Within r2SCAN meta-GGA, the bismuth–tellurium anti-site defect pair in Bi1 O4 Te1 (C2, No. 5) (charge: 0) is found to have an energy to exchange two nearby atoms of -0.19 eV.
The aluminum–gallium anti-site defect pair in Al1 Ga1 Sb2 (P-4m2, No. 115) (charge: 0) was studied in r2SCAN+rVV10, where its energy to exchange two nearby atoms equals -0.01 eV.
The aluminum–platinum anti-site defect pair in fluorite-type PtAl2 (charge: 0) was studied in r2SCAN meta-GGA, where its energy to exchange two nearby atoms equals 3.32 eV.
The arsenic–zinc anti-site defect pair in orthorhombic BaZn2As2 (charge: 0) was studied in r2SCAN meta-GGA, where its energy to exchange two nearby atoms equals 3.19 eV.
The silver–boron anti-site defect pair in Ag1 B1 Se2 (I-42d, No. 122) (charge: 0) was studied in r2SCAN meta-GGA (remark: ends as another defect, in which an exchanged atom lies far from the site that it was given), where its energy to exchange two nearby atoms equals 2.56 eV.
The magnesium–silicon anti-site defect pair in alpha-Mg2SiO4 (charge: 0) was studied in r2SCAN meta-GGA, where its energy to exchange two nearby atoms equals 3.75 eV.
Within r2SCAN meta-GGA, the bismuth–calcium anti-site defect pair in Bi2 Ca4 O9 (P-3c1, No. 165) (charge: 0) is found to have an energy to exchange two nearby atoms of 1.82 eV.
The silver–palladium anti-site defect pair in Ag1 F11 Pd1 Zr2 (C2/m, No. 12) (charge: 0) was studied in r2SCAN meta-GGA, where its energy to exchange two nearby atoms equals 1.10 eV.
Within r2SCAN meta-GGA, the silver–copper anti-site defect pair in Ag2 Cu2 O3 (I41/amd, No. 141) (charge: 0) is found to have an energy to exchange two nearby atoms of 0.86 eV.
Within r2SCAN meta-GGA, the scandium–yttrium anti-site defect pair in O6 Sc1 Y3 (Ia-3, No. 206) (charge: 0) is found to have an energy to exchange two nearby atoms of -0.05 eV.
N and P on each other's sites in V3PN (Cmcm) (charge: 0) was studied in r2SCAN meta-GGA, where its energy to exchange two nearby atoms equals 2.94 eV.
Within r2SCAN meta-GGA, the aluminum–gallium anti-site defect pair in Al1 Ga3 N4 (P-43m, No. 215) (charge: 0) is found to have an energy to exchange two nearby atoms of 0.00 eV.